Simulation summary

Q: What does r2SCAN+rVV10 give for the reaction O-Y(C5H5)2* + H2O → O-Y(C5H5)(OH)* + CpH (co-reactant's ligand exchange; following O-H* + YCp3 → O-Y(C5H5)2* + CpH; the grafted Y is bonded to one O and one OH of the surface) on α-cristobalite SiO₂(101) slab with 4.9 single Si–OH groups per square nanometer of surface (simulation box cross-sectional area: 1.63 nm2)?
A: The d(Y–O) of the new bond in the product is 2.06 angstrom and the d(H–O) of the new bond in the product is 1.00 angstrom.